DFT results

Calculations on rhombohedral KLaS2(0001) with a cubic Rb2O(111) overlayer with r²SCAN+rVV10 yield a work of separation (WoS) of 0.708 J/m2, a smallest cross-interface atomic separation of 2.53 Å and an interface dipole barrier of 0.744 eV.